{"formula": "entrance-channel complex for gas-phase MoOF₄ + Si(OH)₂(OSiH₃)₂ → MoO(OSi(OH)(OSiH₃)₂)F₃ + HF", "case": "singlet; second reactant: a molecular model of a geminal silanol; surface modeled: silica", "xc": "PBE0-D3(BJ)//ωB97X-D3(BJ)", "remark": "not checked against measurements", "H − H(separated reactants) at 298 K [kJ/mol]": -68.9}